DFT results

[ωB97M-V//r2SCAN+rVV10] a-WO₃ surface (4.1 OH nm⁻²) representing the native oxide of tungsten, reaction Ru(EtCp)(NC4H4) → RuC11H13N(H)* (in which the surface's O-H bond parts, with what it took from the surface in brackets; Ru(EtCp)(NC4H4) = (ethylcyclopentadienyl)(pyrrolyl)ruthenium), 1.46 nm² supercell (remark: not checked against measurements; one patch of a glass that a learned potential made): reaction energy with the products still adsorbed, referenced to the separated reactants = -1.54 eV
[r2SCAN] β-Si₃N₄ (space group P6₃/m, no. 176), substitutional gold impurity at the silicon site (Au_Si), spin magnetic moments of 2 and 1 μB in charge states +1 and 0, respectively (remark: the spin is unsure): ΔQ in the one-dimensional configuration coordinate diagram (+1/0) = 1.00 amu^½ Å, maximum atomic displacement between charge states +1 and 0 = 0.08 Å
[HSE06] an O vacancy near the interface of SiO2 on Si0.5Ge0.5(001) strained to Si, 4.5 Å into the amorphous SiO2 from interface 2, at a site bonded to 2 Si (remark: one site in one model; one charge is only metastable; not converged with the cell's size; this method missed its lab check; includes rebonding): ΔQ = (Σ m_i ΔR_i²)^½ between charge states +2 and 0 = 19.2 amu^½ Å
[r2SCAN] manganese impurity at the CSL Σ9 (114)[11̄0] symmetric tilt boundary in fcc copper, substitutional at a Cu site 1.0 Å from the GB plane, one solute per 1.08 nm² (remark: this method missed its lab check): segregation energy relative to a substitutional site in bulk Cu (negative = favorable segregation) = -0.02 eV
[ωB97M-V/SMD//B3LYP-D4] the third transition state in the aqueous cleavage of the Si-N bond of Si(OSiH3)3-NHSiH3 (a cluster model of silicon oxynitride) by HF2⁻, 3 further explicit waters, etchant at 1 mol/L, associative path; at this point: Si-N breaks: Si-N Wiberg bond order (bond to the leaving group) = 0.20, intrinsic atomic orbital (IAO) charge on the Si center = 1.95 e, partial charge on the leaving nitrogen from intrinsic atomic orbital analysis = -0.98 e
[r2SCAN with spin–orbit coupling + Boltzmann transport with a constant mean free path] Ge4 Hf3 Ni4 (space group Immm, no. 71), crystal structure from r²SCAN, cell edges a, b, c in order of increasing length (remark: not checked against measurements): transverse orbital magnetoresistance Δρ/ρ at Bλ = 100 T nm (averaged over three axes) = 2.0 %, transverse orbital magnetoresistance Δρ/ρ at Bλ = 1000 T nm (averaged over three axes) = 65 %, ordinary (orbital) longitudinal magnetoresistance averaged over three axes at a field–mean-free-path product of 100 T nm = 0.55 %, ordinary (orbital) longitudinal magnetoresistance averaged over three axes at a field–mean-free-path product of 1000 T nm = 11 %
[LAK + Boltzmann transport with a constant mean free path] γ-TiH (space group P42/mmc), r2SCAN structure (remark: the same calculation in r2SCAN missed its lab check; the lattice has imaginary phonons at 295 K in one or more functionals; so anisotropic that a polycrystal's value can lie far from the mean): apparent Hall density at T = 295 K based on the magnitude of the average R_H = 6.83 ×10²² cm⁻³, Hall mobility per nm of mean free path at 295 K = 0.593 cm² V⁻¹ s⁻¹
[rev-vdW-DF2] NH3 adsorbed on Ir(111) precovered with 7.8 NH per nm², 1.03 nm² cell (remark: this method missed its lab check on clean surfaces): adsorption energy (negative values indicate binding) = -0.65 eV, ΔΔE_ads vs. clean surface (positive = weaker binding) = 0.65 eV
[rev-vdW-DF2] loss of one H atom from adsorbed C₂H₅ to the Mo(110) surface, leaving CH₃CH* and H* (remark: this method missed its lab check): E_TS − E_IS, with the adsorbed reactant as initial state = 0.59 eV
[HSE06] GaAl7N8 (space group Cm), Zr on Al's site, an ordered alloy, on the 4b site with 4 N neighbours at a mean 1.89 Å: minimum Zr–N interatomic distance in charge state +1 = 2.02 Å, off-centre displacement of the Zr atom at charge +1 = 0.07 Å, minimum Zr–N interatomic distance in charge state 0 = 2.03 Å, off-centre displacement of the Zr atom at charge 0 = 0.25 Å, minimum Zr–N interatomic distance in charge state -2 = 2.03 Å, off-centre displacement of the Zr atom at charge -2 = 0.42 Å
[rev-vdW-DF2//r2SCAN+rVV10] Si(111), with one H on each top Si atom, after adsorbing 3.5 HCl per nm², removal of one surface atom as SiCl4(g), 1.15 nm² cell (remark: not checked against measurements; a rebuilt layer, which a real surface needn't reach; an upper bound): ΔE_removal at the most favorable site found, with any ligands drawn from the surface = 2.79 eV
[optB86b-vdW on r2SCAN geometries] Si2 W1 (space group I4/mmm, no. 139), substitutional nickel impurity at the tungsten site (Ni_W) (remark: not checked against measurements; may not be converged with the cell's size): heat of solution of nickel (references: bulk Ni and bulk W) = 1.66 eV
[HSE06 on r2SCAN geometries] InGaZnO₄ (amorphous, quench rate = 3 K/ps), In atom (bonded to 6 O at 1.99 to 2.52 Å), pristine structure from quench run 8 (remark: such values missed their lab check, which had only other elements; a learned potential made the glass): nuclear quadrupole interaction constant C_Q(¹¹⁵In) = -383 MHz
[optB88-vdW//rev-vdW-DF2] reaction O2* → 2 O* on Ru/Si-terminated CsCl-type RuSi(110) precovered with 13.4 O per nm², surface cell area 0.97 nm² (remark: not checked against measurements; the surface itself rearranges; the layer rearranges into a higher form than its reference, and a lower one may exist; an adsorbed state may be short-lived; it may split as it lands; the layer rearranges into a lower form than its reference; the layer has a lower arrangement that the search missed; may include a further rebuilding of the surface): reaction energy relative to isolated adsorbed species, without coadsorbate interactions = -3.21 eV
[PBEsol] C segregated to the coincidence interface between Mo(110) and N-terminated wurtzite AlN(0001̄), areal solute density 1/0.84 nm⁻², commensurate 6:5 surface cells, θ = 19.5°, ε(AlN) = 1.4%, -0.6% (remark: the same calculation in r2SCAN missed its lab check; an idealized interface, with no sites tried inside the AlN): change in Griffith work of interfacial separation per solute atom (Rice-Wang, negative if embrittling), solute on the molybdenum fracture surface = -0.39 eV
[RPBE//r2SCAN+rVV10] bare anatase TiO2(001), etch step CH3Cl(g) → CH3 (on 1 O) + Cl (on 1 Ti) (CH3Cl breaking its C-Cl bond), 1.28 nm² cell (remark: not checked against measurements): E_ads before reaction (negative = bound) = 0.02 eV, energy change from the separated reactants to the product = -0.73 eV
[harmonic transition-state theory on RPBE//rev-vdW-DF2] reaction Ru(dmpd)* + O* → Ru(CH3C(CH)CHC(CH2)CH3)* + OH* on Ru(0001), dmpd: 2,4-dimethylpentadienyl: 200 °C forward rate constant per site at unit coverages, log10(k/s⁻¹) = -2.8, 300 °C forward rate constant per site at unit coverages, log10(k/s⁻¹) = 0.1, 400 °C forward rate constant per site at unit coverages, log10(k/s⁻¹) = 2.2, log10 of the site-normalized backward rate constant in s⁻¹ at unit coverages, 300 °C = 3.6
[r2SCAN ΔSCF] 4H-SiC, complex of a fluorine interstitial defect and an oxygen interstitial defect (Fᵢ–Oᵢ), 4H polytype, charge -1, on the C site with 4 Si at 1.88 to 1.90 Å, atom: O with 1 C at 1.43 Å and 2 Si at 1.63 to 1.91 Å, part of the defect (remark: such values missed their lab check): O 1s core-level shift with respect to O_C in the +2 charge state = -2.69 eV, initial-state contribution to the O 1s core-level shift relative to substitutional O on the C site in charge state +2 = -3.49 eV, final-state contribution to the O 1s core-level shift relative to O on the C site in charge state +2 = 0.80 eV
[rev-vdW-DF2] SiHCl₃ on Si-terminated Mo₅Si₃(110) (remark: this method missed its lab check): adsorption energy (negative values indicate binding) = -0.38 eV, E_form (ref. HCl(g), SiH₄(g), H₂(g)) = -2.80 eV
[transition-state theory on HSE06-D3(BJ)//r2SCAN+rVV10] amorphous HfO₂ with 6.7×10¹⁴ OH/cm², pyridine adsorbed, 1.19 nm² supercell (remark: not checked against measurements; one patch of a glass that a learned potential made): activation energy of non-dissociative desorption at 250 °C (Arrhenius) = 1.36 eV, log10 of the rate coefficient for molecular desorption in s⁻¹ at 150 °C = 0.9, log10 of the rate coefficient for molecular desorption in s⁻¹ at 250 °C = 4.0, log10 of the rate coefficient for molecular desorption in s⁻¹ at 350 °C = 6.1, log10 of the rate coefficient for molecular desorption in s⁻¹ at 450 °C = 7.5
[harmonic transition-state theory on r2SCAN+rVV10//rev-vdW-DF2] dissociation step *Rh(C₂H₄)(CO)₂ → *Rh(CO)₂ + *C₂H₄ on the (110) facet of RhAl terminated by both Al and Rh (remark: the same calculation in rev-vdW-DF2 missed its lab check on barriers): log₁₀ of the forward rate constant k_f (s⁻¹) at 200 °C = 7.3, log₁₀ of the forward rate constant k_f (s⁻¹) at 300 °C = 8.5, log₁₀ of the forward rate constant k_f (s⁻¹) at 400 °C = 9.4, log10 of the site-normalized backward rate constant in s⁻¹ at unit coverages, 300 °C = 6.2
[PBE0-D3(BJ)//ωB97X-D3(BJ)] CrO(g) + e⁻ → Cr⁻(g) + O(g) (remark: not checked against measurements): thermodynamic energy threshold E_thr at 0 K = 3.81 eV
[r2SCAN] amorphous GaZnO_x (Ga/Zn = 5/1), Ga atom (neighbours O at 1.81, 1.82, 1.82 and 1.93 Å; nearest metal Ga at 2.87 Å; 3.09 Å from the defect) at an O vacancy holding one H (charge 0; as H on metal; the missing O was bonded to 2 Ga and 1 Zn; nearest metals Ga at 1.8 Å, Ga at 2.0 Å, Zn at 2.4 Å, Ga at 3.1 Å and Ga at 3.1 Å) (remark: a learned potential made the glass; this form is never the stable one in HSE06): s-channel spin population in the atom's projector augmented-wave sphere = -0.002 electrons, on-site p spin magnetisation within the PAW radius = -0.003 electrons, d-orbital spin population in the atom's PAW sphere = 0.000 electrons
[rev-vdW-DF2//r2SCAN+rVV10] hydrogen-terminated Si(001)-2×1 surface, reaction AsH3(g) + H* → AsH2* + H2(g) (exchange with a surface group; the two bonds swap partners) at a surface Ge atom next to Si, 2.36 nm² surface cell (remark: not checked against measurements): E_ads before reaction (negative = bound) = -0.18 eV, reaction energy ΔE, separated reactants → separated products = -0.54 eV, E(adsorbed products) − E(separated reactants), before desorption = -0.58 eV, energy required to desorb the gaseous product = 0.04 eV